Simulation summary

formula & system & theory & remark & energy of removal at the most favourable site found, using surface ligands where any are needed [eV] \\
\hline
I/Ir(111) with 3.9 I atoms nm⁻² adsorbed on the originally clean surface & removal of one surface atom as IrI3(g), 0.76 nm² surface cell & r2SCAN+rVV10 & not checked against measurements; an upper bound & 10.17 \\
Si(111), with one H on each top Si atom, after adsorbing 6.9 H per nm² & removal of one surface atom as SiH3(g), 1.15 nm² cell & HSE06//r2SCAN+rVV10 & not checked against measurements; a rebuilt layer, which a real surface needn't reach; an upper bound & 2.22 \\
(111) surface of cubic bixbyite In$_2$O$_3$, initially clean, following adsorption of 6.8 HBr nm⁻² & removal of one surface atom as InBr3(g), 1.78 nm² surface cell & rev-vdW-DF2//r2SCAN+rVV10 & not checked against measurements; a rebuilt layer, which a real surface needn't reach; an upper bound & 1.69 \\
hydroxylated monoclinic ZrO2(-111), with 4.5 bridging OH per nm², after adsorbing 6.0 HF per nm² & removal of one surface atom as ZrF4(g), 1.33 nm² cell & rev-vdW-DF2//r2SCAN+rVV10 & not checked against measurements; a rebuilt layer, which a real surface needn't reach; an upper bound & 4.98 \\
OH-terminated a-Al$_2$O$_3$ (rearranged) after substitution of F for 3.6 OH per nm² & removal of one surface atom as AlF3(g), 1.11 nm² surface cell & HSE06//r2SCAN+rVV10 & not checked against measurements; a rebuilt layer, which a real surface needn't reach; an upper bound; one patch of a glass that a learned potential made & 3.96 \\
I/NiSi(010) (coverage 7.1 atoms nm⁻², clean starting surface, Pnma cell with b shortest) & removal of one surface atom as NiI(g), 1.13 nm² surface cell & RPBE//r2SCAN+rVV10 & not checked against measurements; a rebuilt layer, which a real surface needn't reach; an upper bound; the starting surface has a lower form & 3.67 \\
clean p(2×2)-reconstructed Ge(100) surface with asymmetric (buckled) dimers after uptake of 6.3 HF/nm² & removal of one surface atom as GeF4(g), 1.28 nm² surface cell & RPBE//r2SCAN+rVV10 & not checked against measurements; a rebuilt layer, which a real surface needn't reach; an upper bound & 1.82 \\
1L-MoS$_2$ after adsorption of 8.6 H/nm² & removal of one surface atom as H2S(g), 1.40 nm² surface cell & HSE06//r2SCAN+rVV10 & not checked against measurements; a rebuilt layer, which a real surface needn't reach; an upper bound & -0.78 \\
Br/Cu(110) with 8.4 Br atoms nm⁻² adsorbed on the originally clean surface & removal of one surface atom as CuBr(g), 0.72 nm² surface cell & r2SCAN+rVV10 & not checked against measurements; an upper bound & 3.60 \\
Cl/Ru(0001) with 5.3 Cl atoms nm⁻² adsorbed on the originally clean surface & removal of one surface atom as RuCl4(g), 0.76 nm² surface cell & rev-vdW-DF2//r2SCAN+rVV10 & not checked against measurements; an upper bound & 10.35 \\
rearranged form of amorphous Si3N4 with F and NH, after replacing 3.4 N per nm² by 3 F each & removal of one surface atom as SiF4(g), 1.16 nm² surface cell & r2SCAN+rVV10 & not checked against measurements; a rebuilt layer, which a real surface needn't reach; an upper bound; one patch of a glass that a learned potential made & 3.65 \\
originally bare RuO$_2$(110) in which 3.4 O per nm² were replaced by 2 Cl apiece & removal of one surface atom as RuCl4(g), 1.18 nm² surface cell & RPBE//r2SCAN+rVV10 & not checked against measurements; an upper bound; its electronic state is in doubt; r2SCAN+rVV10's magnetism here may be an artefact & 2.90 \\